Simulation summary

We ran PET-OMAD-S (machine-learned potential) on rhombohedral Au-Cd-Ga compound AuCd$_{2}$Ga [No. 160] and found that its enthalpy of formation is -0.02 eV atom⁻¹.